[HSE06 on r2SCAN geometries] amorphous InGaZnO4 of low density (5.53 g/cm³), O atom (bonded to 2 In and 2 Zn; 3.83 Å from the defect) at interstitial H (charge -1; as a hydroxyl; nearest metals Zn at 2.4 Å, In at 2.5 Å, In at 2.5 Å, In at 2.6 Å and Ga at 2.9 Å) (remark: such values missed their lab check; a learned potential made the glass; it may ionize in a larger cell; metals trap two of the electrons, and in HSE06 such forms are almost never as stable as charge +1): ¹⁷O C_Q = 2.51 MHz